Crystal	Space group	System	Theory	Remark	Result	experimental value
GdPd7B2	C222, #21	-	r2SCAN	the magnetic order is undecided	net magnetic moment μ 0.0 μ_B/atom	-
LuBiSeS2	R3m, #160	-	optB86b-vdW	-	V/N 26 Å³/atom	-
MnVF6	P-1, #2	-	r²SCAN+U	-	largest site-resolved magnetic moment 4.18 Bohr magnetons; saturation magnetic polarisation Js 0.66 T; E(lowest non-FM order) − E(FM) 1 meV per magnetic atom	-
SrNi3Ge2	P63/mmc	-	r2SCAN	-	net magnetic moment μ 0.0 μ_B/atom	-
Pt2RhSi	P4/mmm	no spin	r2SCAN	-	calculated bandgap 0.0 eV	-
SrWO4	I41/amd	-	HSE06	-	V/N 17 Å³/atom	-
rubidium tetrafluoroborate	I-4, #82	-	r²SCAN+rVV10	-	crystallographic density Dx 3.40 g/cm^3; cohesive energy (E_coh) 5.04 eV per atom	-
orthorhombic triiron boride	Pnma, #62	-	r2SCAN	-	net magnetic moment μ 1.8 μ_B/atom	-
KSr2ScSe4	P2/c, #13	-	HSE06	-	calculated bandgap 2.6 eV	-
Si(BO3)Cl	P-1, #2	-	vdW-DF-cx	-	crystallographic density Dx 1.95 g/cm^3; energy relative to competing phases 33 meV/atom	-
thallium gallium telluride	I4/mcm, #140	-	r2SCAN	-	formation energy -0.5 eV per atom	-
LaYPd6	Fm-3m, #225	-	PBEsol	-	formation energy -0.8 eV per atom	-
Cs2CuO2	Ibam, #72	-	r2SCAN	-	largest site-resolved magnetic moment 0.58 Bohr magnetons; saturation magnetic polarisation Js 0.00 T; E(lowest non-FM order) − E(FM) -10 meV per magnetic atom	-
MnNbF8	Cmmm, #65	-	r²SCAN+U+rVV10	-	formation energy -3.1 eV per atom	-
Fe4O5	Cmcm	-	r²SCAN+U	-	formation energy -1.5 eV per atom	-
NaBH4	R3m	-	r2SCAN	-	formation energy -0.4 eV per atom	NaBH4 (Fm-3m): formation enthalpy = -191 kJ/mol, or -0.33 eV/atom